Computed values

| compound | case | functional | remark | NQCC C_Q for Ga-71 [MHz] |
|---|---|---|---|---|
| amorphous InGaZnO4 of low density (5.53 g/cm³) | Ga atom (bonded to 5 O at 1.88 to 2.29 Å), defect-free, quenched sample 4 | LAK on r2SCAN geometries | such values missed their lab check; a learned potential made the glass | 6.7 |